We ran HSE12s on cubic Ni3Ga7 in #229 and found that its density of states within about 0.4 eV of the Fermi level is 0.188 states/eV per atom.
We ran r²SCAN+rVV10 on O substituting for S (site 1 of 2) in BaSr2S3 in Immm (1 in 15) and found that its calculated widest gap near the Fermi level is 2.632 eV and its calculated gap between filled and empty levels is 2.632 eV.
When a cubic BaAgSn(001) slab in #198 (14.5-Å-thick slab) is calculated with DFT-PBEsol, the mean distance to the nearest neighbour is 2.893 Å, the distance between the film's outermost nuclei is 12.56 Å and the shortest distance between two atoms is 2.627 Å.
We ran HISS on germanium replacing tin in tetragonal AgGaSn2 in #123 (5% Ge doping) (remark: doubtful) and found that its density of states within about 0.4 eV of the Fermi level is 0.301 states/eV per atom.